DFT results

r²SCAN+rVV10 gives zinc blende AlN with Mg on 12.5% of the cation sites and Ti on 12.5% of the cation sites (stress-free, one quasi-random Al36Mg6Ti6N48 cell) an effective number of nearest neighbors of Al of 4.0, a mean bond distance of Al to its bonded neighbours of 1.896 Å, an effective number of nearest neighbors of Ti of 3.9, a mean bond distance of Ti to its bonded neighbours of 1.915 Å, an effective number of nearest neighbors of Mg of 4.0 and a mean bond distance of Mg to its bonded neighbours of 2.046 Å.
PBEsol gives a large island, one atomic layer thick, on the (110) facet of Mo (Im-3m) (unreconstructed, Wulff construction at 0 K using steps along [1-11], [001] and [1-10]) (remark: the same calculation in r2SCAN+rVV10 missed its lab check) a ratio of maximum to minimum island width of 1.33, a relative contribution of step edges parallel to [1-11] to the island perimeter of 73 %, a relative contribution of step edges parallel to [001] to the island perimeter of 17 % and a relative contribution of step edges parallel to [1-10] to the island perimeter of 10 %.
HSE06-D3(BJ)//r²SCAN+rVV10 with a CCSD(T) cluster correction gives the etch step (*O)2SiF2 + HF(g) → (*O)SiF3 + *OH (HF breaking the Si-O back bond) on F-covered SiO2(0001) (α-quartz, 9.7 F/nm²) (1.44 nm² surface cell) (remark: not checked against measurements) an adsorption energy of the pre-reaction complex (negative if exothermic) of -0.24 eV and a ΔE (separated reactants → product) of 0.03 eV.
HSE06 on r²SCAN+rVV10 geometries gives a periodic (111) heterostructure of alternating SrTiO3 and SrZrO3 perovskite layers (1 + 3 cation planes per period, cell relaxed to zero stress, P21/c) (remark: not checked against measurements) a calculated band gap E_g of 4.60 eV.
HSE06 on r²SCAN geometries predicts that InGaZnO4 (R3m) containing 3.1×10²¹ cm⁻³ of Ta_Ga defects (25% of Ga sites) (periodically doped crystal, Ga and Zn segregated by layer, neutral dopants, cell held at the pristine r2SCAN size and shape, no spin-orbit interaction) (remark: this method missed its lab check; dopant states pin the Fermi level, so the carrier count is an estimate) has a calculated dopant-induced band-gap change ΔE_g between host-derived band edges of -0.198 eV.
rev-vdW-DF2//r²SCAN+rVV10 gives the reaction [C2H3O2]* + Ru(EtCp)2 → EtCp* + [C2H3O2]Ru(EtCp)* (Ru(EtCp)2 = bis(ethylcyclopentadienyl)ruthenium) at a full inhibitor layer of acetic acid (bound by AcOH + OH* → C2H3O2* + H2O; 6.7 per nm²), less one molecule per cell, on amorphous HfO2 with 6.7 OH per 100 Å² of surface (1.19 nm² supercell) (remark: not checked against measurements; from a constrained structure, not a true saddle; one patch of a glass that a learned potential made) a ΔE_TS (vs. separated reactants) of 4.01 eV and a ΔE‡ (from the adsorbed state) of 4.61 eV.
r²SCAN predicts that a Zn atom (bonded to 5 O; 3.04 Å from the defect) at an O vacancy holding one H (charge +1; as H on metal; the missing O was bonded to 2 In and 1 Zn; nearest metals In at 2.1 Å, In at 2.1 Å, Zn at 2.3 Å, Ga at 2.9 Å and Zn at 3.1 Å) in a-InGaZnO4 (remark: not checked against measurements; a learned potential made the glass; the structure isn't a minimum in HSE06; without the cell's charged background, about 0.2 eV higher per unit of positive charge; with the core hole its sign may differ) has a Zn 1s binding energy shift in the initial-state approximation, relative to the Zn mean in the pristine film of -0.05 eV and an initial-state contribution to the Zn 1s binding energy shift, referenced to the same atom with no defect present of 0.19 eV.
harmonic transition-state theory on optB88-vdW//rev-vdW-DF2 predicts that the H-transfer step from adsorbed CH3CH to the Rh(211) surface, CH3CH* → CH3C* + H* (remark: the same calculation in rev-vdW-DF2 missed its lab check on barriers) has a lg(k_fwd/s⁻¹) at 200 °C of 10.4, a lg(k_fwd/s⁻¹) at 300 °C of 10.8, a lg(k_fwd/s⁻¹) at 400 °C of 11.1 and a log10 of the reverse reaction rate per site in s⁻¹ at unit coverages and 300 °C of 5.8.
a collision-limit estimate on CCSD(T)//PBE0-D3(BJ) gives the gas-phase reaction TiCl4(py) → TiCl4 + pyridine (py: pyridine) (remark: not checked against measurements) an upper-bound log10 k(p→∞) at 200 °C, with k in s⁻¹ of 10.6, an upper-bound log10 k(p→∞) at 300 °C, with k in s⁻¹ of 11.9 and an upper-bound log10 k(p→∞) at 400 °C, with k in s⁻¹ of 12.8.
B2GP-PLYP-D3(BJ)//ωB97X-D3(BJ) predicts that dissociative ionization of gas-phase CuCl(PH3) by electron impact to give Cu(PH3)⁺ + Cl + 2e⁻ (remark: not checked against measurements) has a thermochemical threshold at 0 K of 10.81 eV.
scalar-relativistic r²SCAN predicts that an isolated pair of neutral Mg and Ti atoms (lowest electronic state found, spin-unrestricted) has a ⟨S²⟩ value at R = 0.15 Å of 2.01, a ⟨S²⟩ value at R = 0.2 Å of 2.00, a ⟨S²⟩ value at R = 0.25 Å of 2.00, a ⟨S²⟩ value at R = 0.3 Å of 2.00, a ⟨S²⟩ value at R = 0.35 Å of 2.00 and a ⟨S²⟩ value at R = 0.4 Å of 0.00.
r²SCAN+rVV10 gives rutile TiO2 with 1 Ti replaced by Zn and 1 oxygen vacancy in a supercell of 8 formula units (lowest-energy configuration found, relaxed to zero stress, space group Cm, parent rutile axes with a ≤ b) (remark: not checked against measurements; the cell is polar, so this may be a frozen ferroelectric's response; undoped rutile TiO2 comes out much too soft; includes local shifts around the defects) an ionic contribution to the polarization based on formal charges of 16.3 μC/cm².